Task: estimate the r²SCAN result for orthorhombic AlBaN₃Np [Cmcm].
Answer: formation energy -1.29 eV per atom

Task: estimate the r²SCAN result for monoclinic Ca₃Fe₄O₁₂Ti [Cm].
Answer: formation energy -2.34 eV per atom